Calculated properties

Compound & System & Functional & Remark & Energy relative to 2 perovskite SrSnO3 + 1 rock-salt SrO [meV per formula unit] \\
\hline
Sr$_3$Sn$_2$O$_7$ (Ruddlesden-Popper) & stress-free & LDA & not checked against measurements & -95.5 \\